Simulation summary

According to r2SCAN, Zn2Ti3O8 [P-4] has a net spin moment of 0.00 μ_B/atom.

According to r2SCAN, rhombohedral Bi₃ScO₆ [#148] has a net spin moment of 0.00 μ_B/atom.

According to r²SCAN+rVV10, monoclinic CaLa₂ZrSe₆ [#14] has a net spin moment of 0.00 μ_B/atom.

At the r2SCAN level, orthorhombic NbAuSn₂ [#51] shows a net spin moment of 0.00 μ_B/atom.

At the r²SCAN+rVV10 level, GeTeS4 [P63/mmc] shows a net spin moment of 0.00 μ_B/atom.

According to r2SCAN, orthorhombic In₂TaO₅ [#71] has a net spin moment of 0.00 μ_B/atom.

At the r2SCAN level, monoclinic CsK₆NaGe₄Si₄ [#14] shows a net spin moment of 0.00 μ_B/atom.

According to HSE06+D3, As2O3 [P21] has a net spin moment of 0.00 μ_B/atom.